First-principles data

Compound & Space group & Case & Theory & Vacuum work function [eV] \\
\hline
Ti$_{8}$Sb(001) & I4/mmm & - & r2SCAN meta-GGA & 3.72 \\
LaPt2B & P6222 & (11-22) surface & r2SCAN meta-GGA & 3.45 \\
Os$_{4}$Ta$_{3}$Mg(101) & I4/mmm & - & r2SCAN meta-GGA & 4.37 \\
RbCuTe2 & P4/nmm & (111) surface & r2SCAN+rVV10 & 4.26 \\
NiFe$_{4}$(011) & Fmmm & - & r2SCAN meta-GGA & 4.38 \\
AlPd$_{2}$Y(10$\bar{1}$3) & P6$_{3}$/mmc & - & r2SCAN meta-GGA & 3.74 \\
Nb$_{2}$SmN$_{4}$(001) & Pnma & - & r2SCAN meta-GGA & 2.97 \\
Ti3Rh5 & Pbam & (010) surface & r2SCAN meta-GGA & 3.89 \\